Simulation summary

low-density amorphous structure of InGaZnO4 at 5.53 grams per cubic centimetre, O atom (neighbours Ga at 1.82 Å (which has 4 O), Ga at 1.82 Å (3 O), In at 2.16 Å (6 O); 3.1 Å from the defect) at an O vacancy with one H 2.3 Å away (charge 0; as H on metal; the missing O was bonded to 1 Ga and 2 Zn; the metals nearest to the vacant site are Ga at 1.6 Å, Zn at 2.0 Å, Zn at 2.7 Å, Ga at 3.0 Å and Ga at 3.7 Å) | HSE06 on r2SCAN geometries (remark: not checked against measurements; a learned potential made the glass; the structure isn't a minimum in HSE06; it may ionize in a larger cell; this form is never the stable one in HSE06) | isotropic ¹⁷O hyperfine coupling: -50.8 MHz | principal ¹⁷O hyperfine value (smallest in size): -43.3 MHz | principal ¹⁷O hyperfine value (middle in size): -43.5 MHz | principal ¹⁷O hyperfine value (largest in size): -65.7 MHz
amorphous Ga-Zn oxide (Ga:Zn = 1:5), O atom (neighbours Zn at 1.96 Å (which has 3 O), Zn at 1.99 Å (4 O), Zn at 2.00 Å (4 O), Zn at 2.01 Å (4 O); 2.19 Å from the defect) at an O vacancy holding one H (charge 0; as H on metal; the missing O was bonded to 4 Zn; nearest metals Zn at 1.8 Å, Zn at 1.9 Å, Zn at 2.1 Å, Zn at 2.4 Å and Zn at 3.6 Å) | HSE06 on r2SCAN geometries (remark: not checked against measurements; a learned potential made the glass; this form is never the stable one in HSE06) | isotropic ¹⁷O hyperfine coupling: -79.0 MHz | principal ¹⁷O hyperfine value (smallest in size): -67.0 MHz | principal ¹⁷O hyperfine value (middle in size): -68.0 MHz | principal ¹⁷O hyperfine value (largest in size): -102 MHz